Simulation summary

Within DFT-r2SCAN, the (021) surface of TlHoW2O8 [C2/c] is found to have a γ_surf of 0.83 J m-2.

BSe [C2/m] was studied in DFT-HSE06, where its calculated smallest direct band-gap energy Eg,dir equals 3.10 eV and its calculated band gap with SOC equals 3.00 eV.

Within r²SCAN+rVV10, the thallium indium phosphide TlInP2 [I-42d, #122] is found to have a modulus of rigidity (G) of 30 GPa and a Young's modulus E of 79 GPa.

Within DFT-r2SCAN, a neutral Ca-site vacancy in calcium tin telluride Ca3SnTe4 [Pm-3m, #221] (Ca-rich limit) is found to have a formation energy of 3.84 eV.

Within DFT-r2SCAN, the yttrium gallium iridium oxide Y3Ga4IrO12 [Ia-3, #206] is found to have a mean atomic volume of 11.8 Å^3/atom.

N on C's site in Ba3SrC6 [P21] was studied in the study of a defect (r²SCAN+rVV10, against HSE06's band edges), where its defect formation energy for a midgap Fermi level, minimized over the allowed atomic chemical potentials equals -0.30 eV.

Within r²SCAN+rVV10, the copper scandium telluride CuScTe2 [P3m1, #156] is found to have a compression modulus of 63 GPa.

the yttrium nickel hydride YNiH3 [Cmcm, #63] was studied in DFT-r2SCAN, where its ρ equals 5.38 g/cm3, its energy above the lowest-energy combination of other phases equals 5 meV atom⁻¹, its cohesive energy of the solid equals 3.72 eV/atom and its density of states at the Fermi energy equals 0.18 per eV per atom.

Within DFT-r2SCAN, RbNa2Al4Ti6N13 [P-3m1, #164] is found to have a ρ of 4.11 g/cm3, an energy above the lowest-energy combination of other phases of 58 meV atom⁻¹ and a cohesive energy of the solid of 5.59 eV/atom.

bismuth orthoarsenate (BiAsO4) [I41/amd, #141] was studied in r²SCAN+rVV10, where its compression modulus equals 128 GPa.